{"compound": "trigonal ditungsten carbide (W₂C)", "space_group": "P3̄1m", "system": "vacancy-mediated migration of Mg, W sublattice, paired with V_W, rich limits at the elemental references or the onset of spontaneous vacancy formation, other compounds not considered", "method": "r²SCAN", "remark": "this method missed its lab check; diffusion in real samples may be far faster", "Q with thermal equilibrium vacancies (W-rich limit) [eV]": 4.54, "Q with thermal equilibrium vacancies (C-rich limit) [eV]": 4.49}
{"compound": "cubic ruthenium monosilicide (RuSi)", "space_group": "Pm3̄m", "system": "vacancy-mediated migration of Ga, Ru sublattice, paired with V_Ru, rich limits at the elemental references or the onset of spontaneous vacancy formation, other compounds not considered", "method": "RPBE on r2SCAN geometries", "remark": "the same calculation in r2SCAN missed its lab check; may not be converged with the cell's size; diffusion in real samples may be far faster", "Q with thermal equilibrium vacancies (Ru-rich limit) [eV]": 4.12, "Q with thermal equilibrium vacancies (Si-rich limit) [eV]": 3.65}
{"compound": "hexagonal niobium nitride (NbN)", "space_group": "P6̄m2", "system": "vacancy-mediated migration of Ga, N sublattice, paired with V_N, rich limits at the elemental references or the onset of spontaneous vacancy formation, other compounds not considered", "method": "RPBE on r2SCAN geometries", "remark": "the same calculation in r2SCAN missed its lab check; diffusion in real samples may be far faster", "Q with thermal equilibrium vacancies (Nb-rich limit) [eV]": 4.38, "Q with thermal equilibrium vacancies (N-rich limit) [eV]": 6.29}
{"compound": "hexagonal niobium disilicide (NbSi₂)", "space_group": "P6₂22", "system": "vacancy-mediated migration of Mo, Nb sublattice, paired with V_Nb, rich limits at the elemental references or the onset of spontaneous vacancy formation, other compounds not considered", "method": "RPBE on r2SCAN geometries", "remark": "the same calculation in r2SCAN missed its lab check; an upper bound; diffusion in real samples may be far faster", "Q with thermal equilibrium vacancies (Nb-rich limit) [eV]": 8.29, "Q with thermal equilibrium vacancies (Si-rich limit) [eV]": 6.71}
{"compound": "tetragonal Ru₂Al₃", "space_group": "I4/mmm", "system": "vacancy-mediated migration of Pt, Ru sublattice, paired with V_Ru, rich limits at the elemental references or the onset of spontaneous vacancy formation, other compounds not considered", "method": "optB86b-vdW on r2SCAN geometries", "remark": "the same calculation in r2SCAN missed its lab check; an upper bound; diffusion in real samples may be far faster", "Q with thermal equilibrium vacancies (Ru-rich limit) [eV]": 5.45, "Q with thermal equilibrium vacancies (Al-rich limit) [eV]": 3.78}
{"compound": "orthorhombic titanium monosilicide (TiSi)", "space_group": "Pnma", "system": "Si diffusion via vacancies, self diffusion, axis setting b<c<a, μ limits from the pure elements or spontaneous vacancy formation, excluding competing compounds", "method": "r²SCAN", "remark": "this method missed its lab check; diffusion in real samples may be far faster", "Q with thermal equilibrium vacancies (Ti-rich limit) [eV]": 4.12, "Q with thermal equilibrium vacancies (Si-rich limit) [eV]": 5.73}
{"compound": "cubic tungsten (W)", "space_group": "Im3̄m", "system": "vacancy-mediated migration of Sb, substitutional on the W site, paired with V_W", "method": "r²SCAN", "remark": "this method missed its lab check on differences between solutes", "Q with thermal equilibrium vacancies [eV]": 5.09, "activation energy of diffusion at a fixed vacancy concentration [eV]": 1.48}
{"compound": "IrO2", "space_group": "P42/mnm", "system": "Hf migration by the vacancy mechanism, on Ir's site, paired with a vacancy of Ir, rich limits set by the pure elements or spontaneous vacancies, ignoring other compounds", "method": "r²SCAN", "remark": "this method missed its lab check; a structure wasn't relaxed in its final electronic state; diffusion in real samples may be far faster", "Q with thermal equilibrium vacancies (Ir-rich limit) [eV]": 8.67, "Q with thermal equilibrium vacancies (O-rich limit) [eV]": 5.81}
{"compound": "cubic rhodium aluminide (RhAl)", "space_group": "Pm3̄m", "system": "vacancy-mediated migration of Mo, Rh sublattice, paired with V_Rh, rich limits at the elemental references or the onset of spontaneous vacancy formation, other compounds not considered", "method": "r²SCAN", "remark": "this method missed its lab check; diffusion in real samples may be far faster", "Q with thermal equilibrium vacancies (Rh-rich limit) [eV]": 5.35, "Q with thermal equilibrium vacancies (Al-rich limit) [eV]": 3.57}
{"compound": "orthorhombic dimolybdenum carbide (Mo₂C)", "space_group": "Pbcn", "system": "vacancy-mediated migration of Ag, substituting for Mo, with an Mo vacancy partner, cell setting a < c < b, rich conditions bounded by the elemental phases or by spontaneous vacancy formation, other compounds neglected", "method": "RPBE on r2SCAN geometries", "remark": "the same calculation in r2SCAN missed its lab check; diffusion in real samples may be far faster", "Q with thermal equilibrium vacancies (Mo-rich limit) [eV]": 4.96, "Q with thermal equilibrium vacancies (C-rich limit) [eV]": 4.68}
{"compound": "hexagonal Ti₂AlC", "space_group": "P6₃/mmc", "system": "vacancy-mediated migration of Hf, substitutional on the Al site, paired with V_Al", "method": "r²SCAN", "remark": "this method missed its lab check; an upper bound; diffusion in real samples may be far faster", "diffusion activation energy at the equilibrium vacancy concentration, bulk Al reference [eV]": 4.07}
{"compound": "hexagonal titanium silicon carbide (Ti₃SiC₂)", "space_group": "P6₃/mmc", "system": "vacancy-mediated migration of Zr, substitutional on the Si site, paired with V_Si", "method": "r²SCAN", "remark": "this method missed its lab check; diffusion in real samples may be far faster", "diffusion activation energy at the equilibrium vacancy concentration, bulk Si reference [eV]": 3.20}
{"compound": "hexagonal molybdenum monocarbide (MoC)", "space_group": "P6̄m2", "system": "vacancy-mediated migration of Os, Mo sublattice, paired with V_Mo, rich limits at the elemental references or the onset of spontaneous vacancy formation, other compounds not considered", "method": "optB86b-vdW on r2SCAN geometries", "remark": "the same calculation in r2SCAN missed its lab check; diffusion in real samples may be far faster", "Q with thermal equilibrium vacancies (Mo-rich limit) [eV]": 9.24, "Q with thermal equilibrium vacancies (C-rich limit) [eV]": 8.79}
{"compound": "cubic gold (Au)", "space_group": "Fm3̄m", "system": "vacancy-mediated migration of Sb, substitutional on the Au site, paired with V_Au", "method": "RPBE on r2SCAN geometries", "remark": "the same calculation in r2SCAN missed its lab check on differences between solutes", "Q with thermal equilibrium vacancies [eV]": 0.64, "activation energy of diffusion at a fixed vacancy concentration [eV]": 0.35}
{"compound": "tetragonal tungsten disilicide (WSi₂)", "space_group": "I4/mmm", "system": "vacancy-mediated migration of Ir, Ir on an Si site next to an Si vacancy, the lowest-energy complex having Ir shifted to W's site, μ limits set by elemental references or spontaneous vacancies, other phases excluded", "method": "r²SCAN", "remark": "this method missed its lab check; may not be converged with the cell's size; an upper bound; sensitive to the numerical settings; diffusion in real samples may be far faster", "Q with thermal equilibrium vacancies (W-rich limit) [eV]": 1.90, "Q with thermal equilibrium vacancies (Si-rich limit) [eV]": 2.37}
{"compound": "V2AlC", "space_group": "P63/mmc", "system": "Au migration by the vacancy mechanism, on Al's site, paired with a vacancy of Al", "method": "PBEsol on r2SCAN geometries", "remark": "the same calculation in r2SCAN missed its lab check; diffusion in real samples may be far faster", "diffusion activation energy at the equilibrium vacancy concentration, bulk Al reference [eV]": 3.71}
{"compound": "cubic trinickel silicide (Ni₃Si)", "space_group": "Pm3̄m", "system": "vacancy-mediated migration of Pd, Ni sublattice, paired with V_Ni, rich limits at the elemental references or the onset of spontaneous vacancy formation, other compounds not considered", "method": "PBEsol on r2SCAN geometries", "remark": "the same calculation in r2SCAN missed its lab check; an upper bound; diffusion in real samples may be far faster", "Q with thermal equilibrium vacancies (Ni-rich limit) [eV]": 2.75, "Q with thermal equilibrium vacancies (Si-rich limit) [eV]": 2.04}
{"compound": "trigonal diniobium nitride (Nb₂N)", "space_group": "P3̄1m", "system": "vacancy-mediated migration of Zn, Nb sublattice, paired with V_Nb, rich limits at the elemental references or the onset of spontaneous vacancy formation, other compounds not considered", "method": "PBEsol on r2SCAN geometries", "remark": "the same calculation in r2SCAN missed its lab check; diffusion in real samples may be far faster", "Q with thermal equilibrium vacancies (Nb-rich limit) [eV]": 6.13, "Q with thermal equilibrium vacancies (N-rich limit) [eV]": 4.52}
{"compound": "hexagonal pentatitanium trisilicide (Ti₅Si₃)", "space_group": "P6₃/mcm", "system": "vacancy-mediated migration of Rh, Ti sublattice, paired with V_Ti, rich limits at the elemental references or the onset of spontaneous vacancy formation, other compounds not considered", "method": "r²SCAN", "remark": "this method missed its lab check; diffusion in real samples may be far faster", "Q with thermal equilibrium vacancies (Ti-rich limit) [eV]": 5.44, "Q with thermal equilibrium vacancies (Si-rich limit) [eV]": 4.14}
{"compound": "tetragonal niobium trialuminide (NbAl₃)", "space_group": "I4/mmm", "system": "vacancy-mediated migration of Mg, Al sublattice, paired with V_Al, rich limits at the elemental references or the onset of spontaneous vacancy formation, other compounds not considered", "method": "PBEsol on r2SCAN geometries", "remark": "the same calculation in r2SCAN missed its lab check; diffusion in real samples may be far faster", "Q with thermal equilibrium vacancies (Nb-rich limit) [eV]": 2.74, "Q with thermal equilibrium vacancies (Al-rich limit) [eV]": 3.31}
{"compound": "hexagonal molybdenum phosphide (MoP)", "space_group": "P6̄m2", "system": "vacancy-mediated migration of Sc, Mo sublattice, paired with V_Mo, rich limits at the elemental references or the onset of spontaneous vacancy formation, other compounds not considered", "method": "optB86b-vdW on r2SCAN geometries", "remark": "the same calculation in r2SCAN missed its lab check; a structure wasn't relaxed in its final electronic state; diffusion in real samples may be far faster", "Q with thermal equilibrium vacancies (Mo-rich limit) [eV]": 6.11, "Q with thermal equilibrium vacancies (P-rich limit) [eV]": 4.74}
{"compound": "Mo3Al", "space_group": "Pm-3n", "system": "Sb migration by the vacancy mechanism, starting from Sb on Mo's site and a vacancy of Mo, whose lowest pair has Sb moved to Al's site, rich limits set by the pure elements or spontaneous vacancies, ignoring other compounds", "method": "RPBE on r2SCAN geometries", "remark": "the same calculation in r2SCAN missed its lab check; an upper bound; diffusion in real samples may be far faster", "Q with thermal equilibrium vacancies (Mo-rich limit) [eV]": 4.91, "Q with thermal equilibrium vacancies (Al-rich limit) [eV]": 4.60}
{"compound": "orthorhombic rhodium silicide (RhSi)", "space_group": "Pnma", "system": "vacancy-mediated migration of Cu, at a Rh lattice site with a paired Rh vacancy, cell axes ordered b < a < c, rich limits bounded by the pure elements or by spontaneously forming vacancies, no competing compounds included", "method": "r²SCAN", "remark": "this method missed its lab check; an upper bound; diffusion in real samples may be far faster", "Q with thermal equilibrium vacancies (Rh-rich limit) [eV]": 5.60, "Q with thermal equilibrium vacancies (Si-rich limit) [eV]": 3.90}
{"compound": "cubic niobium monocarbide (NbC)", "space_group": "Fm3̄m", "system": "vacancy-mediated migration of Cd, C sublattice, paired with V_C, rich limits at the elemental references or the onset of spontaneous vacancy formation, other compounds not considered", "method": "optB86b-vdW on r2SCAN geometries", "remark": "the same calculation in r2SCAN missed its lab check; diffusion in real samples may be far faster", "Q with thermal equilibrium vacancies (Nb-rich limit) [eV]": 2.98, "Q with thermal equilibrium vacancies (C-rich limit) [eV]": 3.11}
{"compound": "cubic trimolybdenum silicide (Mo₃Si)", "space_group": "Pm3̄n", "system": "vacancy-mediated migration of Co, Mo sublattice, paired with V_Mo, rich limits at the elemental references or the onset of spontaneous vacancy formation, other compounds not considered", "method": "RPBE on r2SCAN geometries", "remark": "the same calculation in r2SCAN missed its lab check; an upper bound; diffusion in real samples may be far faster", "Q with thermal equilibrium vacancies (Mo-rich limit) [eV]": 3.74, "Q with thermal equilibrium vacancies (Si-rich limit) [eV]": 3.34}
{"compound": "cubic ruthenium aluminide (RuAl)", "space_group": "Pm3̄m", "system": "vacancy-mediated migration of Sc, Sc on an Ru site next to an Ru vacancy, the lowest-energy complex having Sc shifted to Al's site, μ limits set by elemental references or spontaneous vacancies, other phases excluded", "method": "PBEsol on r2SCAN geometries", "remark": "the same calculation in r2SCAN missed its lab check; an upper bound; diffusion in real samples may be far faster", "Q with thermal equilibrium vacancies (Ru-rich limit) [eV]": 3.90, "Q with thermal equilibrium vacancies (Al-rich limit) [eV]": 2.64}
{"compound": "cubic ScAl", "space_group": "Pm3̄m", "system": "vacancy-mediated migration of vanadium, Sc sublattice, paired with V_Sc, rich limits at the elemental references or the onset of spontaneous vacancy formation, other compounds not considered", "method": "PBEsol on r2SCAN geometries", "remark": "the same calculation in r2SCAN missed its lab check; the whole cell distorts, so it may depend on the cell's size; an upper bound; diffusion in real samples may be far faster", "Q with thermal equilibrium vacancies (Sc-rich limit) [eV]": 2.68, "Q with thermal equilibrium vacancies (Al-rich limit) [eV]": 1.75}
{"compound": "Ni2Al3", "space_group": "P-3m1", "system": "Os migration by the vacancy mechanism, on Ni's site, paired with a vacancy of Ni, rich limits set by the pure elements or spontaneous vacancies, ignoring other compounds", "method": "r²SCAN", "remark": "this method missed its lab check; diffusion in real samples may be far faster", "Q with thermal equilibrium vacancies (Ni-rich limit) [eV]": 4.88, "Q with thermal equilibrium vacancies (Al-rich limit) [eV]": 3.29}
{"compound": "cubic titanium carbide (TiC)", "space_group": "Fm3̄m", "system": "vacancy-mediated migration of In, C sublattice, paired with V_C, rich limits at the elemental references or the onset of spontaneous vacancy formation, other compounds not considered", "method": "PBEsol on r2SCAN geometries", "remark": "the same calculation in r2SCAN missed its lab check; diffusion in real samples may be far faster", "Q with thermal equilibrium vacancies (Ti-rich limit) [eV]": 2.95, "Q with thermal equilibrium vacancies (C-rich limit) [eV]": 3.61}
{"compound": "hexagonal rhenium (Re)", "space_group": "P6₃/mmc", "system": "vacancy-mediated migration of Rh, substitutional on the Re site, paired with V_Re", "method": "RPBE on r2SCAN geometries", "remark": "the same calculation in r2SCAN missed its lab check on differences between solutes", "Q with thermal equilibrium vacancies [eV]": 5.00, "activation energy of diffusion at a fixed vacancy concentration [eV]": 1.87}
{"compound": "trigonal divanadium nitride (V₂N)", "space_group": "P3̄1m", "system": "vacancy-mediated migration of Rh, substitutional on the V site, paired with a V vacancy, chemical potentials limited by the elemental phases or spontaneous vacancy formation, competing compounds neglected", "method": "RPBE on r2SCAN geometries", "remark": "the same calculation in r2SCAN missed its lab check; diffusion in real samples may be far faster", "Q with thermal equilibrium vacancies (V-rich limit) [eV]": 4.66, "Q with thermal equilibrium vacancies (N-rich limit) [eV]": 3.39}
{"compound": "TiAlN2", "space_group": "I41/amd", "system": "Ir migration by the vacancy mechanism, an ordered alloy, on N's site, paired with a vacancy of N", "method": "r²SCAN", "remark": "this method missed its lab check; diffusion in real samples may be far faster", "activation energy of diffusion with equilibrium vacancies, referenced to N₂ [eV]": 6.57}